Computed values

[PBEsol on HSE06 geometries] diamond (carbon), substitutional palladium atom, charge -2, spin 1, about C3v symmetry, nucleus: C with 4 C at 1.52 to 1.55 Å, 4.0 Å from the atom with the most spin, mean of 3 alike: isotropic ¹³C hyperfine coupling a = 11.3 MHz, axial ¹³C hyperfine coupling b (A∥ = a + 2b) = 0.98 MHz, net spin on the atom (in its Voronoi cell) = 0.017 electrons
[hybrid DFT (HSE06)] 4H-SiC (space group P63mc), Cl on C's site next to Si on C's site, 4H polytype, charge +2, spin 1/2, on the hexagonal site of C and the quasi-cubic site of C, about Cs symmetry, nucleus: C with 4 Si at 1.87 to 1.90 Å, 4.37 Å from the atom with the most spin, mean of 2 alike: isotropic ¹³C hyperfine coupling a = 21.1 MHz, axial ¹³C hyperfine coupling b (A∥ = a + 2b) = 1.20 MHz, net spin on the atom (in its Voronoi cell) = 0.013 electrons, net s spin on the atom (in its PAW sphere) = 0.003 electrons, net p spin on the atom (in its PAW sphere) = 0.006 electrons